| formula | symmetry | functional | remark | result |
|---|---|---|---|---|
| Pm2Ac3AsS3 | No. 156 | r2SCAN meta-GGA | 4f moments left out; the magnetic order is undecided | total magnetic moment per atom 0.2 μB per atom |
| TaRuSb | F-43m | r2SCAN meta-GGA | - | density 11.51 g/cm3; energy above the lowest-energy combination of other phases -134 meV per atom; cohesive energy 6.06 eV per atom |
| Ta2CN2 | No. 164 | r2SCAN+rVV10 | - | total magnetic moment per atom 0.0 μB per atom |
| Li4FePd5 | No. 123 | r2SCAN meta-GGA | - | formation energy per atom -0.3 eV per atom |
| CsMnNbO4 | No. 82 | r2SCAN+U | - | formation energy per atom -2.5 eV per atom |
| NaGeCl3 | No. 148 | G0W0@r2SCAN, before the exciton | - | computed G0W0 band gap without excitonic effects 5.99 eV |
| Zr2TeSe | No. 160 | r2SCAN meta-GGA | - | modulus of rigidity (G) 48 GPa; modulus of elasticity in tension 124 GPa |
| RaSrSnO4 | No. 39 | r2SCAN meta-GGA | - | computed lowest direct bandgap 3.19 eV |